DFT results

At the r2SCAN with HSE06 band edges level, barium substituting for strontium (Ba_Sr) in Sr(OH)2 in Pnma (in the growth that favours it most) shows a formation energy (E_F = E_g/2) of 0.40 eV.
According to r2SCAN with HSE06 band edges, the hydrogen interstitial (H_i) in Ti2O(PO4)2 in P-1 (in the growth that favours it most) has a formation energy (E_F = E_g/2) of 0.07 eV.
At the r2SCAN with HSE06 band edges level, Ca vacancy in CaAl2SiO6 in Cc (in the growth that favours it most) shows a formation energy (E_F = E_g/2) of 0.41 eV.
At the r2SCAN with HSE06 band edges level, arsenic substituting for silicon (As_Si) in ordered ZnSn0.5Si0.5P2 in I-4 (in the growth that favours it most) shows a formation energy (E_F = E_g/2) of 1.17 eV.